Task: estimate the r2SCAN result for PtCaBa (1 0 0) (No. 129) (11.8 Å film).
Answer: mean distance to the nearest neighbour 3.002 Å, distance between the film's outermost nuclei 10.71 Å and shortest distance between two atoms 2.799 Å

Q: What does PBEsol give for a film with its surfaces parallel to the (110) planes of TaZrC (about 9 Å thick (on the ordered crystal's own axes), with B for the outermost C)?
A: The mean distance to the nearest neighbour is 2.176 Å, the height between the outermost atoms is 8.156 Å and the distance from a replaced site to the nearest atom of the rest of the film is 2.175 Å.

Task: estimate the r2SCAN result for the (10-10) surface of Ca3NiIn3Ge2 (P-62m) (18.9 Å film).
Answer: mean distance to the nearest neighbour 2.872 Å, distance between the film's outermost nuclei 17.82 Å and shortest distance between two atoms 2.767 Å

Q: What does r2SCAN give for the (110) surface of HfPtNiIn (F-43m) (4.5 Å film)?
A: The mean distance to the nearest neighbour is 2.594 Å, the distance between the film's outermost nuclei is 2.829 Å and the shortest distance between two atoms is 2.493 Å.

Q: What does r2SCAN give for PtCaGe (0 0 1) (No. 198) (9.6 Å film)?
A: The mean distance to the nearest neighbour is 2.584 Å, the distance between the film's outermost nuclei is 8.898 Å and the shortest distance between two atoms is 2.366 Å.

Task: estimate the r2SCAN result for the (110) surface of VMo3 (Fm-3m) (6.5 Å film).
Answer: mean distance to the nearest neighbour 2.632 Å, distance between the film's outermost nuclei 4.285 Å and shortest distance between two atoms 2.616 Å

Q: What does r2SCAN give for Ir₂Nb (1 0 1) (No. 141) (7.7 Å film)?
A: The mean distance to the nearest neighbour is 2.620 Å, the distance between the film's outermost nuclei is 6.800 Å and the shortest distance between two atoms is 2.549 Å.

Q: What does HSE06 give for the (110) surface of RbKNaSb (F-43m) (11.5 Å film)?
A: The mean distance to the nearest neighbour is 3.306 Å, the distance between the film's outermost nuclei is 9.919 Å and the shortest distance between two atoms is 3.181 Å.